First-principles data

Formula, Symmetry, System, Functional, Remark, Result, experiment
N dangling bond bonded to three Ga in the Al2O3/GaN(0001) interfacial region, -, "1.0 Å into the GaN from interface 2, the N face, (000-1), of GaN against Al2O3, total charge +1, reaction: among the atoms of N-H + H on an anion, a step that breaks N-H, O-H, Al-O, Al-O and Al-O and forms N-H, O-Al and O-H", HISS, one path at one site in one model; the reactants have a lower arrangement; not checked against measurements, "energy of the initial state relative to the neutral dangling bond alone, H2 in the gas and a hole at the valence edge of GaN -3.85 eV", -
F interstitial in 1:1:4 (In:Ga:Zn) amorphous In-Ga-Zn oxide, -, "fluoride when the charge is -1, with F bonds of 2.06 Å to Zn, 2.16 Å to In and 2.48 Å to a second Zn, Fermi level at the CB minimum, μ_F taken from ½F2", HISS, a learned potential made the glass; not checked against measurements; one site in one model, formation energy (charge -1) -4.03 eV, -
TiSb2, "I4/mcm, no. 140", -, r2SCAN, -, lattice constant a 6.697 Å; lattice constant c 5.802 Å, a = 6.653 Å (Al2Cu type (C16))
"Ru/o-Hf0.5Zr0.5O2/Ru stack in short circuit ((111)-oriented Pca2_1 film, (0001)-oriented metal)", -, "6 cation planes thick, ordered alloy, hcp Ru strained to fit the film, abrupt single-domain model, polarization counted from cubic fluorite, with 1 O removed for each outermost cation at its top interface, polarized away from the top interface, at the interface that the polarization points toward", r²SCAN+rVV10, not checked against measurements, areal density of contacts from the film's O to the electrode's Ru 6.6 per nm²; shortest length of contacts from the film's O to the electrode's Ru 2.04 Å; mean length of contacts from the film's O to the electrode's Ru 2.09 Å; areal density of contacts from the film's Zr to the electrode's Ru 17.7 per nm²; shortest length of contacts from the film's Zr to the electrode's Ru 2.94 Å; mean length of contacts from the film's Zr to the electrode's Ru 3.39 Å, -
the aqueous equilibrium C3H4NS⁺ ⇌ C3H3NS + H⁺, -, "ligand, in any protonation state: thiazole", LC-ωPBE-D3(BJ)/SMD//B3LYP-D4 with no outer waters and a literature proton hydration energy, the same calculation in ωB97M-V/SMD missed its lab check; the method's mean absolute error on like measurements is 3.8 log units, pKa at 25 °C 2.2, -
oxidation of the Ge–H bond in GeF3-H by HO2⁻ in water, -, "with 3 extra water molecules treated explicitly, 1 mol L⁻¹ etchant, oxidation via a multistep mechanism", ωB97M-V/SMD//B3LYP-D4, "this method missed its lab check; the change with temperature is unreliable; probably too high, as this functional overestimates saddles with a long O-O bond; ωB97M-V's barriers for Ge and SiGe are far above those from measured etch rates", "Gibbs energy barrier at 80 °C (largest rise from the reactants or any minimum reached first, even off the path) 114.3 kJ/mol; log10 of the Eyring rate per bond in s⁻¹ (80 °C, 1 mol/L of etchant) -4.0", -
"freestanding (111)-oriented ZrO2 thin film 5 cation layers thick, cut from the ferroelectric orthorhombic Pca2_1 phase", -, "polarization along c, NH3 adsorbed on both sides, 3 per side per 46 Å² surface cell", r²SCAN on r²SCAN+rVV10 geometries, not checked against measurements; includes the effect of the field from its faces' net charge, "excess energy per surface area (mean of both faces, relative to the crystal and free NH3 at 0 K) 0.430 J/m²; energy relative to the bulk monoclinic (P21/c) phase and free NH3 at 0 K 172.9 meV per cation; energy change from the bare film (per NH3 taken up, negative if favorable) -0.874 eV", -
cubic Sc2O3, "Ia-3, no. 206", "H interstitial defect (H_{i}), charge +1, C1 symmetry, local vibrational mode: the 2nd highest of 3, a bend or wag of H across its bond to O", r2SCAN, -, harmonic wavenumber 1098 cm-1; harmonic wavenumber (D in place of the defect's H) 804 cm-1, -
SiGe (F-43m) with Sn on 3.12% of the Si sites (7.3×10²⁰ cm⁻³), -, "ordered alloy, periodic array of neutral dopants, at the undoped r2SCAN lattice, no spin-orbit coupling", LAK on r²SCAN geometries, the same calculation in HSE06 missed its lab check, theoretical change in the band gap on doping (between the host-like band edges) -0.042 eV, -
amorphous InGaZnO4 of low density (5.53 g/cm³), -, "Zn atom (bonded to 5 O; 3.47 Å from the defect) at interstitial H (charge -1; as H on metal; nearest metals Zn at 1.6 Å, Zn at 1.7 Å, In at 2.3 Å, Ga at 3.3 Å and Zn at 3.5 Å)", LAK on r²SCAN geometries, such values missed their lab check; a learned potential made the glass; usually not the lowest form at this charge, quadrupole coupling C_Q of ⁶⁷Zn -28.0 MHz, -
"amorphous multicomponent oxide with In, Ga and Zn cations in a mole ratio of 3:1:2", -, "O atom (bonded to 2 In and 2 Zn at 2.00 to 2.21 Å), defect-free quenched configuration #5", r2SCAN, such values missed their lab check; a learned potential made the glass, quadrupole coupling C_Q of ¹⁷O 2.34 MHz; field-gradient asymmetry η 0.27, -
Ga-Zn-O in the amorphous phase (Ga:Zn at. ratio 2:1), -, "O atom (bonded to 2 Ga and 1 Zn; 2.44 Å from the defect) at interstitial H (charge -1; as a hydroxyl; nearest metals Ga at 2.5 Å, Ga at 2.5 Å, Zn at 2.6 Å, Zn at 2.7 Å and Ga at 3.1 Å)", r2SCAN, "such values missed their lab check; a learned potential made the glass; metals trap two of the electrons, and in HSE06 such forms are almost never as stable as charge +1; includes a lasting rearrangement of the glass", quadrupole coupling C_Q of ¹⁷O 5.07 MHz; field-gradient asymmetry η 0.40, -
bare Ru(0001), -, "Cl atom (bonded to Nb, and to Ru of the surface; one of 2 alike) of intact adsorbed NbCl5, coverage 0.99 per nm²", RPBE ΔSCF on r²SCAN+rVV10 geometries, "its lab check passed, but had no case like this", "core-level Cl 2p3/2 binding energy (from the Fermi level, calibrated to one measured line) 198.82 eV", -
ligand substitution in water (C4H5NO4²⁻ + [Ru(H2O)6]³⁺ ⇌ [Ru(C4H5NO4)(H2O)3]⁺ + 3 H2O), -, "ligand, in any protonation state: L-aspartate", ωB97M-V/SMD//B3LYP-D4 with no outer waters, this method missed its lab check; the method's mean absolute error on like measurements is 8.1 log units, log10 of the binding constant at 25 °C 42.6; standard Gibbs energy of reaction at 25 °C -243.3 kJ/mol, -
bare Mo(110), -, "surface Mo atom (bonded to 10 Mo, and to Si and Cl of the adsorbate; 0.1 Å above the adsorbate-free surface's top heavy atom; one of 3 alike) beside reacted SiHCl3 (split into SiH (on Mo) and 3 × Cl (on Mo)), coverage 0.89 per nm²", r²SCAN on r²SCAN+rVV10 geometries, other products may be lower, "Bader charge of Mo (ground state) 0.14 e; Bader charge of Mo (with the core hole, counting its charge) -0.33 e; range of the initial-state Mo 3d5/2 shifts over the like atoms (highest less lowest) 0.14 eV", -
tetragonal P42/nmc Hf0.5Zr0.5O2 with Sn substituting 18.8% of the cations, -, "zero stress, one Hf13Zr13Sn6O64 special quasirandom structure (SQS)", r²SCAN+rVV10, this method missed its lab check; linear only in small fields; functionals disagree widely, mean static permittivity (at fixed strain) 60.9; lowest principal static permittivity (at fixed strain) 17.0; middle principal static permittivity (at fixed strain) 60.6; highest principal static permittivity (at fixed strain) 105.2, -